Ag self-diffusion in bulk fcc Ag by RPBE (remark: the same calculation in r2SCAN missed its lab check) => VFE of Ag 0.66 eV, self-interstitial formation energy in Ag 2.56 eV